Simulation summary

## Ga2Pd2ScLa in P-3m1
HSE03+SOC results
calculated band gap Eg: 0.00 eV

## Ga4In4N7As in Pm
PET-OMAD-S (machine-learned potential) results
B0: 126 GPa

## Nb4Mn5Al in P4/mmm, (110) surface, 6.4 Å film
r2SCAN results
remark: doubtful: it includes the strain energy of another functional's geometry
surface formation energy: 2.03 J m⁻²

## Sr2SiO4 (0 0 1) surface in Fddd, film 16.1 angstroms in thickness
HSE06 results
electron affinity (EA): 1.81 eV

## WV2TiN2 (1 0 0) surface in Imm2, film 7.9 angstroms in thickness
rev-vdW-DF2 results
DOS within ~0.2 eV of EF: 0.768 states/eV per atom

## GaTi4N2 in Cmcm, O atom occupying a N lattice site, doped with 25% oxygen
OFR2 results
DOS within ~0.4 eV of EF: 0.510 states/eV per atom

## PtRu2W in Cmcm
PBEsol results
B0: 339 GPa

## Hg4Cd3MgTe8 in Pmm2, neutral Hg-on-Cd antisite (site 1 of 3), 32-atom supercell, referenced to the pure elements
HSE06 results
remark: doubtful: it includes the strain energy of another functional's geometry
ΔEf: 0.65 eV